## NiTi2S4 (C2/m)
GGA-PBE results
mean distance d_avg of the 9 nearest atoms from the Ti site: 2.691 Å